DFT results

Crystal & System & Method & Remark & Zn 2p binding energy relative to the average for zinc in the defect-free film [eV] \\
\hline
low-density a-InGaZnO$_{4}$ model with ρ = 5.53 g·cm⁻³ & Zn atom (neighbours O at 1.89, 1.89 and 1.91 Å; nearest metal Ga at 2.99 Å; 2.59 Å from the defect) at an O vacancy (charge +2; the missing O was bonded to 2 In and 1 Zn; nearest metals In at 2.2 Å, In at 2.4 Å, Zn at 2.6 Å, Zn at 3.7 Å and Zn at 3.7 Å) & r²SCAN ΔSCF & not checked against measurements; a learned potential made the glass; without the cell's charged background, about 0.2 eV higher per unit of positive charge & 0.76 \\